Calculated properties

β-phase Ga₂O₃(010) surface after hydroxylation, with areal densities of 5.8 nm⁻² for terminal OH and 5.8 nm⁻² for bridging OH, reaction O-SnCl3* + H2O → O-SnCl2(OH)* + HCl (co-reactant's ligand exchange; following O-H* + SnCl4 → O-SnCl3* + HCl; the grafted Sn is bonded to one O and two OH of the surface), 1.37 nm² cell / r2SCAN+rVV10 / length of the newly formed Sn-O bond in the product 1.96 Å
Ni₂Si in Pnma, Co2Si-type structure, axes b < a < c, in shear on (101) along [010], other stresses relaxed / r2SCAN / energy increase ΔE relative to the unsheared crystal at 1.4% shear strain 0.5 meV atom⁻¹ / energy increase ΔE relative to the unsheared crystal at 3.5% shear strain 3.1 meV atom⁻¹ / energy increase ΔE relative to the unsheared crystal at 7% shear strain 12.3 meV atom⁻¹ / energy increase ΔE relative to the unsheared crystal at 10.5% shear strain 26.6 meV atom⁻¹ / energy increase ΔE relative to the unsheared crystal at 14% shear strain 44.7 meV atom⁻¹ / energy increase ΔE relative to the unsheared crystal at 17.5% shear strain 65.0 meV atom⁻¹